Simulation summary

DFT (r2SCAN) predicts that Cu3AmTe3 (space group R-3, No. 148) has a centroid of the occupied Te 5s PDOS (EF = 0) of -11.58 eV, a number of electrons in occupied 5p states per Te atom of 4.6 and a centroid of the occupied Te 5p PDOS (EF = 0) of -3.20 eV.

r2SCAN+rVV10 predicts that Sn5SbTe4 (space group I4/mmm) has a centroid of the occupied Sb 5p PDOS (EF = 0) of -2.69 eV, a number of electrons in occupied 5s states per Te atom of 1.8, a centroid of the occupied Te 5s PDOS (EF = 0) of -11.53 eV, a number of electrons in occupied 5p states per Te atom of 4.3 and a centroid of the occupied Te 5p PDOS (EF = 0) of -3.08 eV.

DFT (r2SCAN) predicts that ordered Hf0.5Ti0.5As (space group R3m, No. 160) has a centroid of the occupied As 4p PDOS (EF = 0) of -4.00 eV.

r2SCAN+rVV10 gives TlCuZrTe2S (space group Cmcm) a centroid of the occupied Zr 4d PDOS (EF = 0) of -3.29 eV, a number of electrons in occupied 5s states per Te atom of 1.7, a centroid of the occupied Te 5s PDOS (EF = 0) of -11.46 eV, a number of electrons in occupied 5p states per Te atom of 4.4, a centroid of the occupied Te 5p PDOS (EF = 0) of -2.88 eV and a number of electrons in occupied 3p states per S atom of 4.8.

r2SCAN+rVV10 gives YTeS (space group Immm, No. 71) a centroid of the occupied S 3p PDOS (EF = 0) of -2.55 eV.

DFT (r2SCAN) gives Y2CTe (space group R-3m) a centroid of the occupied Te 5p PDOS (EF = 0) of -3.06 eV.

r2SCAN+rVV10 predicts that Ag3Ge4Te8 (space group C2/m, No. 12) has a centroid of the occupied Te 5s PDOS (EF = 0) of -11.26 eV, a number of electrons in occupied 5p states per Te atom of 4.3 and a centroid of the occupied Te 5p PDOS (EF = 0) of -2.84 eV.

r2SCAN+rVV10 predicts that K3Pu3SnS8 (space group R-3m) has a centroid of the occupied Sn 5s PDOS (EF = 0) of -7.74 eV, a number of electrons in occupied 5p states per Sn atom of 1.8, a number of electrons in occupied 3p states per S atom of 4.7 and a centroid of the occupied S 3p PDOS (EF = 0) of -2.96 eV.

r2SCAN+rVV10 gives AuIn4S3 (space group Pmmn) a centroid of the occupied S 3p PDOS (EF = 0) of -3.85 eV.

r2SCAN+rVV10 predicts that Y6SbTe5 (space group C2/m) has a centroid of the occupied Te 5s PDOS (EF = 0) of -12.95 eV, a number of electrons in occupied 5p states per Te atom of 4.5 and a centroid of the occupied Te 5p PDOS (EF = 0) of -4.64 eV.

r2SCAN+rVV10 predicts that K3CeCu2Cl9 (space group C2/m, No. 12) has a centroid of the occupied Cu 3d PDOS (EF = 0) of -1.61 eV, a number of electrons in occupied 3p states per Cl atom of 5.6 and a centroid of the occupied Cl 3p PDOS (EF = 0) of -3.60 eV.

r2SCAN+rVV10 gives Ba2In2SnBi4 (space group C2/m) a centroid of the occupied Bi 6p PDOS (EF = 0) of -2.50 eV.

r2SCAN+rVV10 gives MgIn5Te8 (space group C2) a centroid of the occupied Te 5p PDOS (EF = 0) of -3.76 eV.

DFT (r2SCAN) gives La21Mn8C12Sb7 (space group Fm-3m, No. 225) a centroid of the occupied C 2p PDOS (EF = 0) of -2.74 eV, a number of electrons in occupied 5s states per Sb atom of 1.5, a centroid of the occupied Sb 5s PDOS (EF = 0) of -9.16 eV, a number of electrons in occupied 5p states per Sb atom of 3.9 and a centroid of the occupied Sb 5p PDOS (EF = 0) of -2.35 eV.

r2SCAN+rVV10 predicts that ordered Bi2Te2.5Se0.5 (space group C2/m, No. 12) has a centroid of the occupied Te 5p PDOS (EF = 0) of -2.00 eV, a number of electrons in occupied 4p states per Se atom of 4.6 and a centroid of the occupied Se 4p PDOS (EF = 0) of -2.99 eV.

r2SCAN+rVV10 predicts that In3SbTe2 (indium antimony telluride) (space group Immm, No. 71) has a centroid of the occupied Sb 5p PDOS (EF = 0) of -2.82 eV, a number of electrons in occupied 5s states per Te atom of 1.7, a centroid of the occupied Te 5s PDOS (EF = 0) of -11.55 eV, a number of electrons in occupied 5p states per Te atom of 4.3 and a centroid of the occupied Te 5p PDOS (EF = 0) of -3.18 eV.

r2SCAN+rVV10 gives AgSn3Se4 (space group I4/mmm) a centroid of the occupied Se 4p PDOS (EF = 0) of -3.27 eV.

DFT (r2SCAN) predicts that Sc3As2P (space group P-3m1, No. 164) has a centroid of the occupied P 3p PDOS (EF = 0) of -2.74 eV.

r2SCAN+rVV10 predicts that K3Np3SnS8 (space group R-3m) has a centroid of the occupied Sn 5s PDOS (EF = 0) of -7.12 eV, a number of electrons in occupied 5p states per Sn atom of 1.8, a number of electrons in occupied 3p states per S atom of 4.7 and a centroid of the occupied S 3p PDOS (EF = 0) of -3.14 eV.

r2SCAN+rVV10 gives GdYPBr2 (space group P3m1, No. 156) a centroid of the occupied P 3p PDOS (EF = 0) of -3.30 eV, a number of electrons in occupied 4p states per Br atom of 5.3 and a centroid of the occupied Br 4p PDOS (EF = 0) of -4.97 eV.

r2SCAN+rVV10 gives Tl3ScPu3S8 (space group R-3m, No. 166) a centroid of the occupied Pu 5f PDOS (EF = 0) of -1.31 eV, a number of electrons in occupied 3p states per S atom of 4.5 and a centroid of the occupied S 3p PDOS (EF = 0) of -2.95 eV.

r2SCAN+rVV10 predicts that Na2In2As3 (space group C2/m) has a centroid of the occupied As 4p PDOS (EF = 0) of -3.12 eV.

DFT (r2SCAN) gives Ir4InSb12 (space group Im-3, No. 204) a centroid of the occupied Sb 5s PDOS (EF = 0) of -10.12 eV, a number of electrons in occupied 5p states per Sb atom of 3.2 and a centroid of the occupied Sb 5p PDOS (EF = 0) of -3.98 eV.

r2SCAN+rVV10 predicts that RbYCuSe3 (space group P2_1/m, No. 11) has a centroid of the occupied Se 4p PDOS (EF = 0) of -1.96 eV.

r2SCAN+rVV10 gives Y6AsTe3Se2 (space group C2/m, No. 12) a centroid of the occupied Te 5s PDOS (EF = 0) of -12.64 eV, a number of electrons in occupied 5p states per Te atom of 4.6, a centroid of the occupied Te 5p PDOS (EF = 0) of -4.24 eV, a number of electrons in occupied 4p states per Se atom of 4.6 and a centroid of the occupied Se 4p PDOS (EF = 0) of -5.32 eV.

r2SCAN+rVV10 predicts that Y3TiBi5 (space group P6_3/mcm, No. 193) has a centroid of the occupied Bi 6p PDOS (EF = 0) of -2.84 eV.

DFT (r2SCAN) predicts that Sc4InGeC2 (space group P-6m2) has a centroid of the occupied Ge 4s PDOS (EF = 0) of -7.95 eV, a number of electrons in occupied 4p states per Ge atom of 2.9, a centroid of the occupied Ge 4p PDOS (EF = 0) of -1.99 eV, a number of electrons in occupied 2p states per C atom of 3.5 and a centroid of the occupied C 2p PDOS (EF = 0) of -1.95 eV.

r2SCAN+rVV10 predicts that Ca2LaBi5 (space group I4/mmm, No. 139) has a centroid of the occupied Bi 6p PDOS (EF = 0) of -2.38 eV.

DFT (r2SCAN) predicts that Ba5Ga5As (space group P-6m2) has a centroid of the occupied As 4s PDOS (EF = 0) of -10.18 eV, a number of electrons in occupied 4p states per As atom of 4.8 and a centroid of the occupied As 4p PDOS (EF = 0) of -2.23 eV.

r2SCAN+rVV10 gives Nb2PtSe2S4 (space group C2/m) a centroid of the occupied S 3p PDOS (EF = 0) of -3.54 eV.

DFT (r2SCAN) predicts that Zr2Ti4C3Sb3 (space group C2/c, No. 15) has a centroid of the occupied Sb 5s PDOS (EF = 0) of -10.07 eV, a number of electrons in occupied 5p states per Sb atom of 3.5 and a centroid of the occupied Sb 5p PDOS (EF = 0) of -3.78 eV.

r2SCAN+rVV10 predicts that Y6SbAs2Se3 (space group C2/m, No. 12) has a centroid of the occupied As 4s PDOS (EF = 0) of -11.52 eV, a number of electrons in occupied 4p states per As atom of 3.9, a centroid of the occupied As 4p PDOS (EF = 0) of -3.39 eV, a number of electrons in occupied 4p states per Se atom of 4.7 and a centroid of the occupied Se 4p PDOS (EF = 0) of -4.96 eV.